| compound | case | functional | remark | electric quadrupole coupling constant C_Q of the O-17 nucleus [MHz] |
|---|---|---|---|---|
| reduced-density amorphous InGaZnO₄ (ρ = 5.53 g cm⁻³) | O atom (bonded to 3 Ga; 2.57 Å from the defect) at an O vacancy (charge +2; the missing O was bonded to 2 Ga and 2 Zn; nearest metals Zn at 2.1 Å, Ga at 2.3 Å, Ga at 2.4 Å, Zn at 2.4 Å and Ga at 2.9 Å) | LAK on r²SCAN geometries | such values missed their lab check; a learned potential made the glass | 5.99 |